DFT results

1. orthorhombic Ni4Mn3Cu (space group #42): r2SCAN+rVV10 (remark: doubtful: it includes the strain energy of another functional's geometry) energy relative to the composition-weighted average of NiCu and NiMn in their Pmmn forms -293.5 meV atom⁻¹